cubic inverse perovskite Sr3GeO was studied in MACE-MPA-0 (machine-learned potential), where its highest Gamma-point phonon wavenumber of the calculated cell equals 315.7 cm⁻¹.
Within HSE06, Be3ZnSe4 (space group P-43m) is found to have a theoretical energy gap of 3.56 eV.